Computed values

Within DFT (r2SCAN), ordered In₀.₇₅Al₀.₂₅Sb (space group C2/m, #12) (C2/m site ordering, fraction of unlike pairs = 46%) (remark: doubtful: it includes the strain energy of another functional's geometry) is found to have a ΔE relative to the C2/m ordered structure (42% unlike pairs) of 9.882 meV atom⁻¹.